Simulation summary

rhombohedral Ga2In3N5 (R3m) | r2SCAN (remark: without LO-TO splitting) | highest zone-center phonon: 704 cm-1